| crystal | symmetry | case | method | remark | result |
|---|---|---|---|---|---|
| Ca2MgO3 | P-3m1 | (11-20) surface, 8.1 Å film | sX-LDA | - | ionization potential 4.83 eV |
| Y10Sn3As3 | P-62m | neutral tin-on-arsenic antisite (SnAs), 32-atom host supercell | GGA-PBEsol | - | density of states within about 0.4 eV of the Fermi level 0.726 states/eV per atom |
| Pt4NiCu4 | - | thin film exposing the (001) face, film thickness ~7 Å, plane indexed on the ordered lattice, Au replacing the outermost Cu atoms | HSE | doubtful | density of states within about 0.2 eV of the Fermi level 0.607 states/eV per atom |
| Ca2GeS4 | Fddd | (001) surface, thickness t = 3.8 Å | HSE06+BSE | - | binding energy of the lowest direct exciton 1.535 eV; energy of the lowest bright exciton 2.367 eV |